{"formula": "decomposition of surface-bound HCOOH to surface-bound HCOO and H on Ru(0001) with 11.8 coadsorbed F atoms per nm²", "case": "1.02 nm² surface supercell", "xc": "harmonic transition-state theory on RPBE//rev-vdW-DF2", "log10 of the forward rate constant in s⁻¹ at 200 °C": -8.4, "log10 of the forward rate constant in s⁻¹ at 300 °C": -4.8, "log10 of the forward rate constant in s⁻¹ at 400 °C": -2.2, "log10 kb (s⁻¹ per site, unit coverages) at 300 °C": 8.5, "log10(reaction probability per collision from the gas) at 300 °C, site blocking by the layer ignored": -18.1}